Calculations on Ca4Nb2S9 (P63/m) with DD-RSH-CAM yield a calculated band gap of 2.87 eV.

Calculations on Al5PAsSb3 (Imm2) with r2SCAN yield a calculated band gap of 1.28 eV.

Calculations on CaLa2GeN (P4/mmm) (on the lattice of CaLa2SnN) with HSE06 yield a calculated band gap of 0.00 eV.

Calculations on RbAgSe (P4/nmm) with r2SCANh yield a calculated band gap of 1.48 eV.

With HISS, we obtain for Ti5Cu (Cmmm) (on the lattice of V5Cu) a calculated band gap of 0.00 eV.

With evGW0@r2SCAN, we obtain for KSeO2F (P21/m) a calculated band gap of 7.54 eV.

With HSE12s, we obtain for InAl5P4Bi2 (P3m1) a calculated band gap of 0.00 eV.

Calculations on Pb3Sn2SeTe4 (I4mm) (1.5 GPa) with optB86b-vdW (remark: doubtful: the gap is so narrow that the bands may be crossed or inverted) yield a calculated band gap of 0.06 eV.

With HSEsol, we obtain for Pt2Cu5Ni (I4/mmm) a calculated band gap of 0.00 eV.

Calculations on Ti4RhCu (P4/mmm) with HISS yield a calculated band gap of 0.00 eV.

Calculations on Cs2AlBr5 (P4/mmm) with DSH yield a calculated band gap of 5.70 eV.

With rev-vdW-DF2, we obtain for SnS (Cmc21) (1 GPa) a calculated band gap of 0.52 eV. In the lab, SnS (α, herzenbergite) at ambient pressure shows a band gap of 1.1 eV (bulk).